{"formula": "A15 Mo3Ge", "xc": "HSE", "DOS near E_F (about ±0.4 eV) [states/eV per atom]": 0.420}
{"formula": "Mn3Pt", "sg": "R-3m", "xc": "r²SCAN", "DOS near E_F (about ±0.4 eV) [states/eV per atom]": 0.842, "spin polarization near the Fermi level [%]": -9.51, "largest on-site spin moment [Bohr magnetons]": 3.463, "experiment": "Mn3Pt (cubic, Pm-3m): ordered moment = 3 μB (for Mn, 77 K)"}
{"formula": "PtNiCuAl2", "sg": "Cm", "xc": "r2SCAN+rVV10", "DOS near E_F (about ±0.4 eV) [states/eV per atom]": 0.434}
{"formula": "ZnBa", "sg": "P4/mmm, tetragonal", "xc": "BEEF-vdW", "DOS near E_F (about ±0.4 eV) [states/eV per atom]": 0.884, "energy relative to the CsCl-type phase [meV/atom]": -0.92}
{"formula": "Ti3AlC2 (titanium aluminum carbide 312)", "sg": "P6_3/mmc, hexagonal", "xc": "AM05", "DOS near E_F (about ±0.4 eV) [states/eV per atom]": 0.322}
{"formula": "Ti4Hf2CN5", "sg": "P3m1, trigonal", "xc": "r2SCAN+rVV10", "DOS near E_F (about ±0.4 eV) [states/eV per atom]": 0.350}
{"formula": "NbVSe5", "sg": "C2", "xc": "rev-vdW-DF2", "DOS near E_F (about ±0.4 eV) [states/eV per atom]": 0.624}
{"formula": "CoMgSb", "sg": "F-43m, cubic", "xc": "r2SCAN+rVV10", "DOS near E_F (about ±0.4 eV) [states/eV per atom]": 0.870}
{"formula": "ordered Ga2.5Al0.5N2Sb", "sg": "P3m1, trigonal", "xc": "GGA-PBEsol", "remark": "doubtful", "DOS near E_F (about ±0.4 eV) [states/eV per atom]": 0.227}
{"formula": "Y6P3TeSe2", "sg": "C2/m, monoclinic", "case": "lattice fixed to that of Sc6P3TeSe2", "xc": "LDA", "DOS near E_F (about ±0.4 eV) [states/eV per atom]": 0.302}
{"formula": "HfRu2Ga", "sg": "Immm", "xc": "r²SCAN", "DOS near E_F (about ±0.4 eV) [states/eV per atom]": 0.838, "highest zone-center phonon frequency of the computed cell [1/cm]": 212.1}
{"formula": "ordered Mo3Sn0.5Ge0.5", "sg": "Pm-3, cubic", "xc": "LDA", "DOS near E_F (about ±0.4 eV) [states/eV per atom]": 0.518, "Voigt–Reuss–Hill shear modulus [GPa]": 121.2, "Young's modulus (Voigt–Reuss–Hill average) [GPa]": 313.6, "highest zone-center phonon frequency of the computed cell [1/cm]": 258.7, "excess enthalpy over a mechanical mixture of Pm-3n Mo3Ge and Pm-3n Mo3Sn [meV/atom]": 17.64, "Poisson's ratio from the Hill-averaged bulk and shear moduli": 0.294}
{"formula": "AuNbTaHf", "sg": "I4/mmm, tetragonal", "xc": "WC", "DOS near E_F (about ±0.4 eV) [states/eV per atom]": 0.872}
{"formula": "Zr3Te2", "sg": "I4/mmm, tetragonal", "xc": "LDA", "DOS near E_F (about ±0.4 eV) [states/eV per atom]": 0.716}
{"formula": "Be (beryllium)", "sg": "P6_3/mmc, hexagonal", "xc": "GGA-PBEsol", "DOS near E_F (about ±0.4 eV) [states/eV per atom]": 0.064}
{"formula": "La2Cr4Si3GeC2", "sg": "I4mm", "xc": "r²SCAN", "DOS near E_F (about ±0.4 eV) [states/eV per atom]": 0.466, "spin polarization near the Fermi level [%]": 5.35, "largest on-site spin moment [Bohr magnetons]": 1.748}
{"formula": "Pd2AgGa", "sg": "P4/mmm", "xc": "LDA", "DOS near E_F (about ±0.4 eV) [states/eV per atom]": 0.302}
{"formula": "Sc6P3TeSe2", "sg": "C2/m", "xc": "HSE", "DOS near E_F (about ±0.4 eV) [states/eV per atom]": 0.323}
{"formula": "ordered TiTa0.5Nb0.5Cu4", "sg": "C2/m, monoclinic", "case": "(010) plane strained biaxially by +2%, remaining dimensions unchanged", "xc": "r²SCAN", "DOS near E_F (about ±0.4 eV) [states/eV per atom]": 0.436, "E(ε) − E(0) [meV/atom]": 12.80, "mean in-plane stress (negative in compression) [GPa]": 7.455}
{"formula": "V (vanadium)", "sg": "Im-3m, cubic", "xc": "GGA-PBEsol", "DOS near E_F (about ±0.4 eV) [states/eV per atom]": 1.637, "highest zone-center phonon frequency of the computed cell [1/cm]": 268.2}
{"formula": "magnetite (iron(II,III) oxide)", "case": "5 GPa", "xc": "r2SCAN+rVV10", "DOS near E_F (about ±0.4 eV) [states/eV per atom]": 0.448, "spin polarization near the Fermi level [%]": -99.63}
{"formula": "AlAg2YGd2", "sg": "I4mm, tetragonal", "xc": "r2SCAN+SOC", "DOS near E_F (about ±0.4 eV) [states/eV per atom]": 0.663, "largest on-site spin moment [Bohr magnetons]": 6.926, "maximum on-site orbital magnetic moment (absolute value) [Bohr magnetons]": 0.013}
{"formula": "Sn3Ga3Au2CuZr3", "sg": "P-1, triclinic", "case": "ε_biax = -1% in the (010) plane", "xc": "HISS", "DOS near E_F (about ±0.4 eV) [states/eV per atom]": 0.298, "E(ε) − E(0) [meV/atom]": 2.210, "mean in-plane stress (negative in compression) [GPa]": -1.875}
{"formula": "Zn2Cu3Ta", "sg": "P4/mmm, tetragonal", "xc": "HISS", "DOS near E_F (about ±0.4 eV) [states/eV per atom]": 0.317}